First-principles data

At the rev-vdW-DF2 level, scission of surface-bound CCHCCHCO into surface-bound CHCCHC and CO on Ru(0001) (remark: not checked against measurements) shows a reaction energy (each species adsorbed separately) of -0.39 eV.